Calculated properties

Ga2Al3 [C2/m], (0 1 0) facet, 8.8 Å film | DFT (PBE) | electron work function: 3.9 eV
TaSiC2 [P63mc], (10-10) facet, 8.3 Å film | DFT (PBEsol) | electron work function: 3.9 eV